When Cu4Sc3 (I4/mmm) (+1.6% (001) biaxial strain, out-of-plane dimension fixed) is calculated with HSE06 hybrid DFT, the average DOS within approximately ±0.2 eV of the Fermi level is 0.388 states/eV per atom, the degree of spin polarisation around EF is 17.69 %, the largest local spin magnetic moment μ_spin is 0.317 μ_B, the strain-induced change in total energy is 5.009 meV per atom and the average in-plane normal stress (+ tensile, − compressive) is 2.850 GPa.
When Mo3V4 (R-3m) is calculated with SG4, the average DOS within approximately ±0.2 eV of the Fermi level is 0.883 states/eV per atom.
When RuCoCu2Al6 (P3m1) is calculated with DFT (PBEsol), the average DOS within approximately ±0.2 eV of the Fermi level is 0.342 states/eV per atom, the VRH shear modulus G is 78.59 GPa, the aggregate Young's modulus Y (VRH) is 197.1 GPa, the elastic stiffness constant C11 is 230.3 GPa, the elastic stiffness constant C12 is 89.07 GPa and the elastic stiffness constant C13 is 69.83 GPa.
We ran r2SCAN meta-GGA on MoRu6Co3 (P3m1) and found that its average DOS within approximately ±0.2 eV of the Fermi level is 0.874 states/eV per atom, its degree of spin polarisation around EF is -21.79 % and its largest local spin magnetic moment μ_spin is 1.940 μ_B.
When SrCaPd2Al6 (Amm2) is calculated with r2SCAN meta-GGA, the average DOS within approximately ±0.2 eV of the Fermi level is 0.385 states/eV per atom.
We ran DFT-LDA on Co4PdPt3 (P4mm) and found that its average DOS within approximately ±0.2 eV of the Fermi level is 1.012 states/eV per atom, its degree of spin polarisation around EF is -47.08 %, its largest local spin magnetic moment μ_spin is 1.824 μ_B, its magnetocrystalline anisotropy K per atom (K > 0 for an easy axis) is 0.463 meV per atom, its uniaxial magnetocrystalline anisotropy constant Ku (positive for easy axis) is 5.929 MJ/m³ and its orbital moment m_orb of the most strongly magnetic element is 0.062 μ_B.
When Al3CoW2 (R-3m) (-1.5% equibiaxial strain in (0001)) is calculated with DFT (PBEsol), the average DOS within approximately ±0.2 eV of the Fermi level is 0.303 states/eV per atom, the strain-induced change in total energy is 8.719 meV per atom and the average in-plane normal stress (+ tensile, − compressive) is -6.928 GPa.
We ran SOGGA on a sheet of GeSeTe (+0.5% biaxial strain in its plane) and found that its average DOS within approximately ±0.2 eV of the Fermi level is 0.549 states/eV per atom, its strain-induced change in total energy is 0.360 meV per atom and its average in-plane stress (tensile positive) is 0.407 N/m.